* Y4Cu2ZnGa [R-3m], neutral Zn-on-Y antisite (next to 4 Cu, 3 Ga and 1 Zn), 32-atom cell: r2SCAN+SOC density of states within about 0.4 eV of the Fermi energy 0.653 states/eV per atom
* Cr2Fe [Fmmm, no. 69]: r2SCAN+SOC density of states within about 0.4 eV of the Fermi energy 0.718 states/eV per atom, largest on-site spin moment 2.383 Bohr magnetons, highest atom-resolved orbital moment mL in absolute value 0.038 Bohr magnetons
* Ti4Co7Ge6 [Im-3m], As substituting for Co (6-fold site), 1 in 14: WC density of states within about 0.4 eV of the Fermi energy 0.909 states/eV per atom, largest on-site spin moment 0.000 Bohr magnetons
* Nb2Ru [P-3m1, no. 164]: HSE density of states within about 0.4 eV of the Fermi energy 0.333 states/eV per atom